DFT results

Task: estimate the r2SCAN-D4/SMD//B3LYP-D4 with no outer waters and a literature proton hydration energy result for the equilibrium C₄H₅O₅⁻(aq) ⇌ C₄H₄O₅²⁻(aq) + H⁺(aq) (ligand, in any protonation state: L-malate) (remark: the same calculation in ωB97M-V/SMD missed its lab check; the method's mean absolute error on like measurements is 3.4 log units).
Answer: −log Ka at 25 °C 8.1